{"formula": "low-density amorphous InGaZnO4 (5.53 g/cm³)", "case": "Zn atom (bonded to 4 O; to 5 O without the defect; 3.73 Å from the defect) at an O vacancy holding one H (charge -1; as H on metal; the missing O was bonded to 4 In; nearest metals In at 1.9 Å, In at 2.0 Å, In at 2.5 Å, In at 2.7 Å and Ga at 3.6 Å)", "xc": "r2SCAN", "remark": "such values missed their lab check; a learned potential made the glass; metals trap two of the electrons, and in HSE06 such forms are almost never as stable as charge +1; includes a lasting rearrangement of the glass", "⁶⁷Zn quadrupole coupling constant (C_Q) [MHz]": 12.8, "electric-field-gradient (EFG) asymmetry η": 0.71}